First-principles data

- HCOOH* → CHOH* + O* on Mo(321) precovered with 9.0 CO/nm², surface cell area 1.11 nm²: harmonic transition-state theory on r2SCAN+rVV10//rev-vdW-DF2 (remark: the same calculation in rev-vdW-DF2 missed its lab check on clean surfaces' barriers; the surface itself rearranges; the layer has a lower arrangement that the search missed; the barrier may be too high, as the path starts above the reactants' lowest state; the layer rearranges into a higher form than its reference, and a lower one may exist; the search may have missed a lower arrangement of the layer) log10 k_fwd (s⁻¹) at 200 °C 5.1, log10 k_fwd (s⁻¹) at 300 °C 6.4, log10 k_fwd (s⁻¹) at 400 °C 7.3
- the reaction SiH3CH3* → CH3* + SiH3* on Si-terminated TaSi2(10-12) precovered with 6.5 I per nm², 1.53 nm² cell: harmonic transition-state theory on r2SCAN+rVV10//rev-vdW-DF2 (remark: the same calculation in rev-vdW-DF2 missed its lab check on clean surfaces' barriers; the surface itself rearranges; an adsorbed state may be short-lived; the barrier may be far too high, as the path may not begin at the reactant's lowest pose; the search may have missed a lower arrangement of the layer; only an estimate, as no saddle converged) log10 k_fwd (s⁻¹) at 200 °C -9.9, log10 k_fwd (s⁻¹) at 300 °C -6.5, log10 k_fwd (s⁻¹) at 400 °C -4.1
- reaction Si3H8* → SiH3SiH2SiH2* + H* on Co/Si-terminated CoSi(100) precovered with 1.9 (Cp) per nm², surface cell area 1.56 nm²: harmonic transition-state theory on rev-vdW-DF2 (remark: this method missed its lab check on clean surfaces' barriers; an adsorbate has partly split; an adsorbed state may be short-lived; it may split as it lands) log10 k_fwd (s⁻¹) at 200 °C 10.9, log10 k_fwd (s⁻¹) at 300 °C 11.4, log10 k_fwd (s⁻¹) at 400 °C 11.7
- decomposition of surface-bound Ir(CH2CHCH2)3 to surface-bound Ir(CH2CHCH2)2(CH2CHCH) and H on Ir(111) with 7.4 coadsorbed O atoms per nm², surface cell area 1.61 nm²: harmonic transition-state theory on rev-vdW-DF2 (remark: this method missed its lab check on clean surfaces' barriers; the barrier may be too low, as DFT didn't follow the whole path; may be too fast, as any rise to the separated fragments isn't counted) log10 k_fwd (s⁻¹) at 200 °C 5.2, log10 k_fwd (s⁻¹) at 300 °C 6.6, log10 k_fwd (s⁻¹) at 400 °C 7.6